Formula; Symmetry; Theory; Result
Co3 Ga2 Nb4 Ni3; Pm, monoclinic; hybrid DFT (HSE06); calculated band gap 0.0 eV
Nb15 V1; Cmmm, orthorhombic; MACE-MPA-0 (machine-learned potential); formation energy 0.0 eV/atom
Co2 Ni1 Pd6; Fmmm, orthorhombic; DFT (r2SCAN); "density 10.89 g/cm³; mean distance to the nearest neighbour 2.610 Å; lattice constant a 3.836 Å; lattice constant b 11.23 Å; lattice constant c 11.53 Å; mean distance from the Pd site to its 12 nearest neighbours 2.718 Å"
Mg4TaAg5; P4/mmm; LAK; density of states within about 0.2 eV of the Fermi level 0.394 states/eV per atom